Hf₂NbTiO₈ (No. 111) (+1.6% uniaxial strain along [001], other dimensions held) was studied in PBE, where its maximum local spin moment equals 0.739 μ_B, its strain energy per atom equals 3.454 meV atom⁻¹ and its σ (uniaxial, tension positive) equals 6.919 GPa.

Nd2CoO4 (I4/mmm) was studied in PBE, where its maximum local spin moment equals 2.944 μ_B.

MnCoV₄O₈ (No. 82) was studied in r2SCAN, where its maximum local spin moment equals 4.410 μ_B.

Sn2TiNbO6 (P4/mmm) was studied in PBEsol (remark: doubtful), where its maximum local spin moment equals 0.144 μ_B.

Na₂VMn₂O₇ (No. 2) was studied in r2SCAN, where its maximum local spin moment equals 2.970 μ_B.

Within SCAN, MnSeO4 (Cmcm) (spins alternating (001) planes) is found to have a maximum local spin moment of 4.516 μ_B and an E − EFM (FM-initialized reference) of -24.54 meV per Mn atom. When MnSeO4 (α, NiSO4 type, Cmcm) is measured, the ordered moment is 4.76 μB (for Mn, 5 K, neutron diffraction).

MoCrSi₂ (No. 4) (-2.4% biaxial strain in the (001) plane, other dimensions held) was studied in PBE (remark: doubtful), where its maximum local spin moment equals 1.149 μ_B.

Within HSE06@PBE, Sr₂LaRuO₆ (No. 148) is found to have a maximum local spin moment of 2.015 μ_B.

Within PBE+U, KCo₄BiO₇ (No. 36) is found to have a maximum local spin moment of 2.640 μ_B.

Within r2SCAN, Li3AgMn2F12 (P-3) is found to have a maximum local spin moment of 2.860 μ_B.

Within PBE, Ni (No. 225) (remark: doubtful) is found to have a maximum local spin moment of 0.113 μ_B. In the lab, it shows an ordered moment of 0.6 μB (fcc, for Ni, 0 K, neutron diffraction).

Mo₂Co (No. 225) was studied in LDA (remark: not the ground state; doubtful), where its maximum local spin moment equals 0.239 μ_B.

HfVO₄ (No. 31) was studied in PBEsol, where its maximum local spin moment equals 1.038 μ_B.

Cd₃Pr (No. 166) (+1% biaxial strain in the (0001) plane) was studied in LDA, where its maximum local spin moment equals 2.218 μ_B.

Within r2SCAN, MnTe (No. 194) is found to have a maximum local spin moment of 4.029 μ_B. In experiments on it, the ordered moment is 5 μB (NiAs type, for Mn).

Co4InPb4 (Fmmm) was studied in PBE, where its maximum local spin moment equals 0.550 μ_B.

Mn₃FeP₈ (No. 10) was studied in PBE, where its maximum local spin moment equals 1.040 μ_B.

Within PBE, Sc₂VCo₂Si₃ (No. 63) is found to have a maximum local spin moment of 1.420 μ_B.

A sheet of CdMnCl₄ (+2.4% biaxial strain in its plane) was studied in HSE06, where its maximum local spin moment equals 4.566 μ_B.

Within PBEsol, MnNi (No. 38) (+3% uniaxial strain along [010]) is found to have a maximum local spin moment of 2.110 μ_B and a strain energy per atom of 4.973 meV atom⁻¹.

CsFeV₂O₇ (No. 13) was studied in r2SCAN, where its maximum local spin moment equals 4.090 μ_B.

Within PBE, MnSe (No. 119) (-1% biaxial strain in the (110) plane) is found to have a maximum local spin moment of 4.008 μ_B, a strain energy per atom of 0.658 meV atom⁻¹ and an average in-plane normal stress (+ tensile, − compressive) of -0.396 GPa.

Within r2SCAN0, MnBi₂S₄ (No. 166) is found to have a maximum local spin moment of 4.551 μ_B.

Within PBE+U, GdBN₂ (No. 167) is found to have a maximum local spin moment of 6.850 μ_B.

Within PBE, ScCuCr₂S₄ (No. 123) (at 2.5 GPa) is found to have a maximum local spin moment of 0.858 μ_B.

Within PBE+U, Ba₃SrCrO₆ (No. 15) is found to have a maximum local spin moment of 2.130 μ_B.

Within PBE, Ba₂CuCrF₈ (No. 69) is found to have a maximum local spin moment of 3.456 μ_B.

Within r2SCAN, Cs5Ni2FeO6 (I-42d) is found to have a maximum local spin moment of 3.770 μ_B.

AgCrTe₂ (No. 160) was studied in PBE+rVV10L+U, where its maximum local spin moment equals 3.455 μ_B.

1T-VCl₂ was studied in LDA+U (remark: not the ground state), where its maximum local spin moment equals 2.701 μ_B.

Ag₂Cr₃BiO₈ (No. 166) was studied in PBE+U, where its maximum local spin moment equals 2.920 μ_B.

CrTa₂VO₈ (No. 65) was studied in r2SCAN, where its maximum local spin moment equals 2.890 μ_B.